{"formula": "TaICl6", "sg": "C2", "xc": "rev-vdW-DF2", "ρ_calc [g/cc]": 3.55, "energy relative to competing phases [meV/atom]": 20}
{"formula": "NaAgSe", "sg": "Pnma", "xc": "r²SCAN+rVV10", "ρ_calc [g/cc]": 5.56, "energy relative to competing phases [meV/atom]": -28, "energy of cohesion [eV atom⁻¹]": 3.07}
{"formula": "Hg4O", "sg": "Pmma", "xc": "r²SCAN+rVV10", "ρ_calc [g/cc]": 11.66, "energy of cohesion [eV atom⁻¹]": 1.27, "N(EF) [per eV per atom]": 0.09}
{"formula": "TaOI2", "sg": "C2/m", "xc": "rev-vdW-DF2", "ρ_calc [g/cc]": 6.93, "energy relative to competing phases [meV/atom]": -27}